Computed values

distorted cubic TaN(100) without adsorbates, C atom (bonded to 3 H and In, and to Ta of the surface; one of 2 alike) of intact adsorbed InMe3, coverage = 0.65/nm2; RPBE ΔSCF on r2SCAN+rVV10 geometries (remark: its lab check passed, but had no case like this; the thin slab distorts; the surface is metastable, as it has a lower form; the slab is probably too thin, so it may be 0.4 eV off; at best metastable, as a reacted form is lower); C 1s binding energy (referenced to the Fermi level, calibrated to one measured line): 284.61 eV
a-In–Ga–Zn–O with cation ratio In:Ga:Zn = 1:3:2, Ga atom (bonded to 5 O; to 4 O without the defect; 2.87 Å from the defect) at interstitial H (charge -1; as a hydroxyl; nearest metals Ga at 2.5 Å, Zn at 2.5 Å, Zn at 2.6 Å, Ga at 2.7 Å and In at 2.9 Å); LAK on r2SCAN geometries (remark: such values missed their lab check; a learned potential made the glass; metals trap two of the electrons, and in HSE06 such forms are almost never as stable as charge +1; includes a lasting rearrangement of the glass); quadrupole interaction constant C_Q of the ⁷¹Ga nucleus: 11.5 MHz
m-zirconium oxide, molybdenum replacing zirconium (Mo(Zr)), charge +1, spin 1/2, about C1 symmetry, nucleus: Mo with 7 O at 1.88 to 2.31 Å, part of the defect and with the most spin; PBEsol on HSE06 geometries (remark: not checked against measurements); eQV_zz/h for ⁹⁵Mo: 9.52 MHz
magnesium monoxide (MgO) (space group Fm3̄m), gallium-sodium pair (Ga(Mg)–Na(Mg)), charge state 0; r²SCAN (remark: such values missed their lab check); initial-state O 1s core-level binding-energy shift relative to the perfect crystal, averaged over 2 atoms 1.5 Å from the defect center: 0.23 eV; initial-state O 1s core-level binding-energy shift relative to the perfect crystal, averaged over 2 atoms 2.5 Å from the defect center: 0.62 eV; initial-state O 1s core-level binding-energy shift relative to the perfect crystal, averaged over 2 atoms 2.7 Å from the defect center: -0.51 eV; initial-state O 1s core-level binding-energy shift relative to the perfect crystal, averaged over 2 atoms 3.3 Å from the defect center: 0.54 eV; initial-state O 1s core-level binding-energy shift relative to the perfect crystal, averaged over 2 atoms 3.4 Å from the defect center: -0.52 eV
zinc-blende gallium monoarsenide, nitrogen-hydrogen pair (N(As)–Hᵢ), N↑ − N↓ equivalent to 0 μB at q = +1 and 1 μB at q = 0; r2SCAN + one-dimensional multiphonon theory with HSE06 coupling (remark: such values missed their lab check badly, and real capture can be far faster); electron trapping cross-section at room temperature, direct multiphonon mechanism, trap charge +1 before capture: 1.8e-13 cm²
c-indium sesquioxide, molybdenum-vacancy pair (Mo(In)–V(In)), charge +1, spin 1/2, on the In site with 6 O at a mean 2.18 Å and the In site with 6 O at a mean 2.19 Å, about C1 symmetry, nucleus: In with 6 O at 2.07 to 2.30 Å, 2.3 Å from the atom with the most spin; DD-PBE0 on HSE06 geometries (remark: this charge is never the stable one); CQ(¹¹⁵In): 106 MHz; Voronoi spin population of the atom: -0.006 electrons
titanium disilicide (TiSi₂) (space group Cmcm), freestanding nanowire (growth direction [001], diameter 0.95 nm), modeled as a periodic Ti₆Si₁₂ cell of 18 atoms; RPBE on rescaled r2SCAN geometries (remark: not checked against measurements); excess energy with respect to bulk at 0 K: 0.764 eV/atom; effective surface energy γ_eff at 0 K (excess energy per nominal area): 2.02 J/m2
diamond(111), with one H on each top C atom, after replacing 13.7 H per nm² by Cl, reaction H(surface) + 1/2 Cl2(g) → Cl(surface) + 1/2 H2(g), periodic surface cell, 0.88 nm² in area; HSE06//r2SCAN+rVV10 (remark: r2SCAN+rVV10 missed its lab check on metals; this coverage is unstable against its neighbours, or a lower structure was missed); integral reaction energy at this coverage, averaged from zero coverage: 1.47 eV
WSi2 (space group I4/mmm), free-standing 3.12 nm thick (001) film, 24 atomic layers, both faces Si-terminated and cut 1.29 Å above the next W layer; RPBE on rescaled r2SCAN geometries (remark: not checked against measurements); excess energy with respect to bulk at 0 K: 0.129 eV/atom; effective surface energy γ_eff at 0 K (excess energy per nominal area): 2.36 J/m2
MgZnO2 (Pmc21) with In on 12.5% of the Mg sites (2.6×10²¹ cm⁻³), ordered alloy, periodic array of neutral dopants, at the undoped r2SCAN lattice, no spin-orbit coupling; LAK on r2SCAN geometries (remark: the same calculation in HSE06 missed its lab check; the Fermi level is uncertain); EF − EV: 3.829 eV; energy upshift ΔE of the fundamental absorption edge: 1.000 eV
a-In–Ga–Zn–O with cation ratio In:Ga:Zn = 1:1:4, Zn atom (bonded to 4 O; 3.44 Å from the defect) at an O vacancy (charge +2; the missing O was bonded to 4 Zn; nearest metals Zn at 1.9 Å, Zn at 2.0 Å, Zn at 2.2 Å, Zn at 2.5 Å and Zn at 3.4 Å); HSE06 on r2SCAN geometries (remark: such values missed their lab check; a learned potential made the glass; includes a lasting rearrangement of the glass); nuclear quadrupole coupling constant C_Q of ⁶⁷Zn: 23.2 MHz
bare NiO(100), etch step CF3I(g) → CF3 (near the surface, with no covalent bond to it) + I (on 2 Ni) (CF3I breaking its C-I bond), 1.38 nm² cell; r2SCAN+rVV10 (remark: no Hubbard U); ZPE contribution to the adsorption energy of the unreacted adsorbed state: 0.01 eV
a single Co adatom on Al(111) with Ga in a quarter of its top layer; transition-state theory on r2SCAN+rVV10 (remark: not checked against measurements; the adatom is metastable, as it's lower once it enters or rearranges the surface; functionals disagree on its spin; the added element's arrangement is assumed; only a scale, as the barrier is under 3 kT); adatom hop rate per path along the easy diffusion direction at 400 °C: 2.7e+11 s⁻¹
individual Re atom on the (110) surface of Cu; transition-state theory on r2SCAN+rVV10 (remark: this method missed its lab check on barriers; the adatom is metastable, as it's lower once it enters or rearranges the surface; functionals disagree on its spin; the prefactor is assumed, and may be tenfold off); adatom-surface atom exchange rate per path at 25 °C: 6.2e+10 s⁻¹; adatom-surface atom exchange rate per path at 100 °C: 1.4e+11 s⁻¹
a-In–Ga–Zn–O with cation ratio In:Ga:Zn = 2:3:1, O atom (bonded to 2 Ga and 1 Zn; 2.45 Å from the defect) at an O vacancy holding one H (charge -1; as H on metal; the missing O was bonded to 1 In, 2 Ga and 1 Zn; nearest metals In at 1.6 Å, Ga at 2.0 Å, Ga at 2.1 Å, Zn at 2.7 Å and Ga at 3.5 Å); HSE06 on r2SCAN geometries (remark: such values missed their lab check; a learned potential made the glass; it may ionize in a larger cell; metals trap two of the electrons, and in HSE06 such forms are almost never as stable as charge +1); C_Q(¹⁷O): 4.94 MHz
tetragonal strontium titanium oxide, tungsten replacing titanium (W(Ti)), N↑ − N↓ equivalent to 0 μB at q = +2 and 1 μB at q = +1; DD-r2SCAN (remark: depends on the cell's size; may include a distortion of the host itself); (2+/+) level relative to the valence band maximum: 3.46 eV; (2+/+) level's depth below the conduction band minimum: 0.29 eV
the reaction SiH3CH3* → SiH2CH3* + H* on Si-terminated NbSi2(10-12) precovered with 3.9 N(CH3)2 per nm², 1.53 nm² cell; harmonic transition-state theory on RPBE//rev-vdW-DF2 (remark: the layer rearranges into a higher form than its reference, and a lower one may exist; any barrier to entering the layer is left out); log10 of the reactive sticking coefficient at 300 °C, neglecting site blocking by the layer: -13.6
BN (space group F-43m), Ti on B's site, charge 0, spin 1/2, about D2d symmetry, nucleus: N with 3 B at 1.52 to 1.53 Å and 1 Ti at 1.85 Å, 1.85 Å from the atom with the most spin, mean of 4 alike; HSE; smallest-magnitude principal value of the ¹⁴N hyperfine tensor: -2.46 MHz; intermediate-magnitude principal value of the ¹⁴N hyperfine tensor: -3.85 MHz; largest-magnitude principal component of the nitrogen-14 hyperfine interaction: -4.25 MHz; core-polarization contribution to the ¹⁴N isotropic hyperfine coupling constant: 0.48 MHz
interstitial O near the interface of amorphous Al2O3 on amorphous InGaZn4O7, 5.1 Å into the amorphous Al2O3 from interface 1, bonded to 3 Al at charge 0, bonded to 3 Al at charge -2; HSE (remark: one site in one model; shallow levels aren't counted; the defect moves or rebonds away from this site); most stable defect charge state with the Fermi energy at the amorphous InGaZn₄O₇ valence-band edge: 0.00 e; stable charge state with the Fermi level at the conduction band minimum of a-InGaZn₄O₇: -2 e
ferroelectric o-phase (Pca21) Hf₀.₅Zr₀.₅O₂ (001) layer between two grounded Mo (110) contacts, 8-cation-plane ordered-alloy film, bcc Mo electrodes strained to the film's in-plane lattice, abrupt monodomain model, P referenced to cubic fluorite, top electrode's interfacial plane replaced by Ru, polarization directed away from the top interface; RPBE on r2SCAN+rVV10 geometries (remark: not checked against measurements); out-of-plane internal field E_int in the film (positive if parallel to the polarization): -2.0 MV/cm
baddeleyite-type hafnium dioxide, selenium replacing oxygen (Se(O)), charge +1, spin 1/2, on the O site with 3 Hf at a mean 2.08 Å, about C1 symmetry, nucleus: Hf with 6 O at 2.04 to 2.19 Å and 1 Se at 2.49 Å, 2.49 Å from the atom with the most spin; HSE (remark: this charge is never the stable one); Voronoi spin population of the atom: -0.004 electrons; spin-up minus spin-down p occupation in the atom's PAW sphere: -0.001 electrons; integrated d spin density inside the atomic PAW sphere: -0.005 electrons
transition state of the gas-phase silylation Cu(dmap)2 + SiH2Cl2 → Cu(SiHCl2)(dmap) + Hdmap, doublet path, step 2 of 2; Hdmap: 1-dimethylamino-2-propanol, dmap: 1-dimethylamino-2-propoxide; ωB97X-D3(BJ); magnitude of the imaginary vibrational frequency: 83 cm-1; overall charge on the first reactant's atoms by Hirshfeld (stockholder) partitioning: 0.41 e; net spin population on the first reactant fragment: 0.99
step in which adsorbed CCHCHCHCC and adsorbed O react to give adsorbed CCCHCHCC and adsorbed OH on Ir(100); optB88-vdW//rev-vdW-DF2 (remark: not checked against measurements); ΔE_rxn (species adsorbed separately): -0.35 eV
α-AlF₃(011̄2) at its sixfold-coordinated site, reaction Al* + F* + Hhfac(g) → Al(hfac)* + HF(g) at a top Al atom (originally bonded to 6 F), periodic surface cell, 1.92 nm² in area; HSE06-D3(BJ)//r2SCAN+rVV10 (remark: not checked against measurements); reaction energy of the ligand's uptake: -0.94 eV
a-In–Ga–Zn–O with cation ratio In:Ga:Zn = 2:1:3, O atom (neighbours Ga at 1.89 Å (which has 5 O), Zn at 2.02 Å (4 O), Zn at 2.06 Å (4 O), In at 2.20 Å (6 O)), defect-free, melt-quenched sample 1, broadened by 1 eV, energy scale aligned to the experimental peak of ZnO; LAK with a full core hole on r2SCAN geometries (remark: such values missed their lab check; a learned potential made the glass); E_onset (O K-edge, σ = 0.25 Mb): 532.17 eV; centroid energy of the O K-edge absorption spectrum between 528 and 548 eV: 538.75 eV; E_peak (O K-edge XAS, peak 1 of 2): 534.4 eV; O K-edge absorption peak energy (2nd of 2 peaks): 539.2 eV
gas-phase dissociative electron attachment e⁻ + MoCl3(NCMe)2 → MoCl3(NCMe)⁻ (rearranged) + MeCN, NCMe: acetonitrile; PBE0-D3(BJ)//ωB97X-D3(BJ) (remark: not checked against measurements); thermodynamic energy threshold E_thr at 0 K: -1.44 eV
amorphous Ga-Zn oxide (Ga:Zn = 1:5), Zn atom (bonded to 4 O at 1.94 to 2.01 Å), defect-free, quenched sample 3; HSE06 on r2SCAN geometries (remark: such values missed their lab check; a learned potential made the glass); nuclear quadrupole coupling constant C_Q of ⁶⁷Zn: -9.7 MHz
added Ru atom in a-GeO₂, charge state 0, averaged over cells; r2SCAN+rVV10 on r2SCAN geometries (remark: not checked against measurements; a learned potential made the glass; an electronic state is unsure; a lower path may be missing); effective migration barrier over 10 Å, measured from the lowest site: 2.44 eV
diffusion of the pair of substitutional Ru and a vacancy on Rh sites in bulk CsCl-type RhAl; r²SCAN (remark: not checked against measurements); Em: 4.25 eV
HF₂⁻ attack on a Si(OH)₃-Ge(SiH₃)₃ cluster representing SiGe with Si–Ge bond rupture in aqueous medium, 3 extra explicit H2O, [etchant] = 1 M, associative pathway; LC-ωPBE-D3(BJ)/SMD//B3LYP-D4 (remark: this method missed its lab check; the change with temperature is unreliable; ωB97M-V's barriers for Ge and SiGe are far above those from measured etch rates); base-10 logarithm of the per-bond Eyring rate in s⁻¹ at 80 °C and an etchant concentration of 1 mol L⁻¹: 3.0
AlP (F-43m) with Sn on 1.56% of the Al sites (3.8×10²⁰ cm⁻³), periodic array of neutral dopants, at the undoped r2SCAN lattice, no spin-orbit coupling; r²SCAN (remark: the same calculation in HSE06 missed its lab check); EF − EV: 2.144 eV; optical (conductivity) effective mass of electrons: 0.395 m_0; plasma energy Ep without background dielectric screening: 1.15 eV
acetic acid adsorbed on amorphous Ta2O5 with 4.7 OH per nm², 0.79 intact molecules per nm²; r2SCAN+rVV10 (remark: not checked against measurements; one small patch, and a learned potential made the glass; the surface is metastable, as it has a lower form; at best metastable, as a reacted form is lower in r2SCAN+rVV10); Ead (negative values indicate attraction to the surface): -1.30 eV